First-principles data

According to GGA-PBEsol, LaGa₂ in P6/mmm has an electronic DOS in a window of about ±0.2 eV centered on the Fermi energy of 0.569 states/eV per atom and a mean Fermi velocity ⟨v_F⟩ of 4.471 10⁵ m/s.